First-principles data

transition-state theory on ωB97M-V//r²SCAN+rVV10 run on amorphous Si3N4 surface with 4.3 NH2 nm⁻² and 4.3 NH nm⁻², tricarbonyl(trimethylenemethane)ruthenium adsorbed on a full inhibitor layer of acetylacetone (enol) (bound by Hacac + NH2* → C5H7O2* + NH3; 3.4 per nm²), slab cell with a surface area of 1.16 nm² (remark: not checked against measurements; one patch of a glass that a learned potential made; the slab has a lower form; with estimated vibrations) finished: log10 of the rate coefficient for molecular desorption in s⁻¹ at 150 °C = 12.6
transition-state theory on r²SCAN+rVV10 run on clean W(110), Mo(CO)6 adsorbed on a full inhibitor layer of aniline (bound by aniline → C6H6N* + ½ H2; 2.0 per nm²), slab cell with a surface area of 1.48 nm² (remark: not checked against measurements; with estimated vibrations) finished: log10 of the rate coefficient for molecular desorption in s⁻¹ at 150 °C = 11.8
transition-state theory on r²SCAN+rVV10 run on bare Mo(110), bis(ethylbenzene)molybdenum adsorbed on a full inhibitor layer of butanethiol (bound by BuSH → C4H9S* + ½ H2; 5.9 per nm²), less one molecule per cell,, 1.54 nm² cell (remark: not checked against measurements; a structure isn't fully relaxed; with estimated vibrations) finished: log10 of the rate coefficient for molecular desorption in s⁻¹ at 150 °C = 12.0
transition-state theory on r²SCAN+rVV10 run on OH-terminated amorphous HfO2 (6.7 OH nm⁻²), full inhibitor layer of pyridine (bound by pyridine → pyridine*), lateral cell area 1.19 nm², 1.7 molecules per square nanometre (remark: this method missed its lab check on layers' densities and losses; one more molecule would fit; one patch of a glass that a learned potential made; this layer may not form) finished: log10 of the rate coefficient for molecular desorption in s⁻¹ at 150 °C = 7.7, log10 of the rate coefficient for molecular desorption in s⁻¹ at 250 °C = 9.5, log10 of the rate coefficient for molecular desorption in s⁻¹ at 350 °C = 10.7, log10 of the rate coefficient for molecular desorption in s⁻¹ at 450 °C = 11.5
transition-state theory on optB88-vdW//r²SCAN+rVV10 run on OH-terminated amorphous Al2O3 (7.2 OH nm⁻²), MoO2Cl2 adsorbed on a full inhibitor layer of chlorotrimethylsilane (bound by SiMe3Cl + H* → SiC3H9* + HCl; 2.7 per nm²), slab cell with a surface area of 1.11 nm² (remark: not checked against measurements; one patch of a glass that a learned potential made; the slab has a lower form; with estimated vibrations) finished: log10 of the rate coefficient for molecular desorption in s⁻¹ at 250 °C = 11.6, log10 of the rate coefficient for molecular desorption in s⁻¹ at 400 °C = 13.1
transition-state theory on ωB97M-V//r²SCAN+rVV10 run on OH-terminated amorphous SiO2 (4.1 OH nm⁻²), (cyclopentadienyl)trimethoxohafnium adsorbed on a full inhibitor layer of acetic acid (bound by AcOH + OH* → C2H3O2* + H2O; 3.4 per nm²), slab cell with a surface area of 1.45 nm² (remark: not checked against measurements; one patch of a glass that a learned potential made; the slab has a lower form; with estimated vibrations) finished: log10 of the rate coefficient for molecular desorption in s⁻¹ at 150 °C = 12.9
transition-state theory on ωB97M-V//r²SCAN+rVV10 run on Si(100)-(2×1), with one H on each dimer atom, tricarbonyl(trimethylenemethane)ruthenium adsorbed, 1.18 nm² cell (remark: not checked against measurements) finished: log10 of the rate coefficient for molecular desorption in s⁻¹ at 150 °C = 12.4
transition-state theory on rev-vdW-DF2//r²SCAN+rVV10 run on Cu native-oxide surrogate, Cu2O(100) with 5.6 bridging OH per square nanometer, tricarbonyl(trimethylenemethane)ruthenium adsorbed on a full inhibitor layer of ethanol (bound by EtOH + OH* → C2H5O* + H2O; 5.6 per nm²), less one molecule per cell,, slab cell with a surface area of 1.43 nm² (remark: not checked against measurements; with estimated vibrations) finished: log10 of the rate coefficient for molecular desorption in s⁻¹ at 150 °C = 12.3